Q: What does HSE give for Al_i in α-Al2O3 [R-3c] (spin-polarized, total moment 1 μB at charge state 0 and 0 μB at charge state -1, not the lowest-energy structure but a metastable one at charge state 0)?
A: The transition level above valence band (0/-1) is 7.04 eV and the transition level below conduction band (0/-1) is 1.07 eV.